When a thin film exposing the (11-20) face of ThPb (thickness ≈ 9 Å, In substituted for the outermost Pb) is calculated with PBEsol, the mean distance to the nearest neighbour is 3.279 Å, the height between the outermost atoms is 6.632 Å and the distance from a replaced site to the nearest atom of the rest of the film is 3.316 Å. We ran LDA (VWN)+SOC on the (001) surface of Pt (space group Fm-3m) (7.8 Å film) and found that its density of states within about 0.2 eV of the Fermi level is 1.649 states/eV per atom. We ran PBEsol on HfNb<sub>2</sub>CN<sub>2</sub> (space group P-3m1) and found that its density of states within about 0.4 eV of the Fermi level is 0.359 states/eV per atom. We ran HSE06@PBE on zincblende HfC and found that its calculated band gap is 0.88 eV. When a thin film exposing the (100) face of BiAs (around 11 Å in thickness) is calculated with PBEsol, the density of states within about 0.2 eV of the Fermi level is 0.149 states/eV per atom. When Ti<sub>3</sub>AlO<sub>6</sub> (space group R3) is calculated with PBEsol, the volume is 9.8 Å³/atom. We ran PET-MAD-S 1.6 (machine-learned potential) on YSc4N5 (space group I4/m) and found that its volume is 12.0 Å³/atom. We ran r²SCAN+rVV10 on ScGa2AlO6 (space group R3) (remark: doubtful: it includes the strain energy of another functional's geometry) and found that its energy of formation is -2.88 eV/atom. We ran PBE on Si<sub>As</sub> in cubic GaAs (1 out of 16) (remark: doubtful) and found that its substitution energy is 1.23 eV. We ran PBE on the (010) surface of CaV2O6 (space group C2/m) (5.5 Å film) and found that its electron affinity is 4.69 eV. We ran PBEsol on AgAl(11-20) surface (space group P-6m2) (8.9 Å thick film) (remark: doubtful: it includes the strain energy of another functional's geometry) and found that its surface energy is 1.06 J/m2. We ran PBEsol on a neutral O interstitial in stishovite (SiO2) (space group P42/mnm) (24-atom cell, O-rich) (remark: doubtful: it includes the strain energy of another functional's geometry) and found that its defect formation energy is 4.93 eV.